First-principles data

- Ag₂Au (I4₁/amd), neutral silver-on-gold antisite defect (Ag_{Au}), 24-atom simulation cell: PBEsol (remark: doubtful: it relaxed to a cell whose proportions differ from the given one's by over 8%) density of states within about 0.4 eV of the Fermi energy 0.300 states/eV per atom